{"compound": "AlPdSr2", "space_group": "R3m", "method": "AM05", "remark": "doubtful: it includes the strain energy of another functional's geometry", "formation enthalpy [eV per atom]": -0.41}
{"compound": "SnGe2C2", "space_group": "Imm2", "method": "MS0", "remark": "doubtful: it includes the strain energy of another functional's geometry", "formation enthalpy [eV per atom]": 1.17}
{"compound": "C3I3As3", "space_group": "R-3c", "system": "under 3 GPa pressure", "method": "HSE06+D3", "computed smallest valence-to-conduction band gap at the same k-point [eV]": 1.624, "hole eff. mass (directional harmonic avg.) [m₀]": 1.045}
{"compound": "Sn2Li2Y", "space_group": "P4/nmm", "method": "DFT-PBEsol", "volume [Å³/atom]": 21.1}